Task: estimate the r²SCAN+rVV10 result for a surface O atom (bonded to Si, and to Sb of the adsorbate; 0.4 Å below the adsorbate-free surface's top heavy atom) beside the adsorbed product of the step O-Sb(NMe2)2* + H2O → O-Sb(NMe2)(OH)* + HNMe2 (earlier: Sb(NMe2)3 binds at O-H and loses NMe2 as HNMe2) on (101)-oriented α-cristobalite SiO2 with a single-silanol surface concentration of 4.9 × 10¹⁴ cm⁻² (at a coverage of 0.61/nm²) (remark: the product may have lower forms).
Answer: bonded O–Si distance 1.61 Å and surface–adsorbate O–Sb bond length 1.95 Å